| Formula | Space group | Case | Method | Result |
|---|---|---|---|---|
| Pd₂Ni₆Ge₇Si | No. 6 | under biaxial strain of +0.5% in the (001) plane | DFT (r2SCAN) | maximum first-shell Ni–neighbour separation r_max 2.913 Å; lattice strain perpendicular to the (001) planes -0.515 % |
| Fe₂Co₃Ni₃ | No. 47 | - | DFT (PBE) | maximum first-shell Ni–neighbour separation r_max 2.521 Å |
| NiSi | Pmmn | at 8 GPa | DFT (PBE) | maximum first-shell Ni–neighbour separation r_max 2.636 Å; (V − V_0)/V_0 -4.283 % |
| Ti₂Ni₂GeSi₃ | No. 6 | +2% [100] uniaxial strain | DFT (PBE) | maximum first-shell Ni–neighbour separation r_max 2.512 Å; strain averaged over the two transverse directions -0.722 % |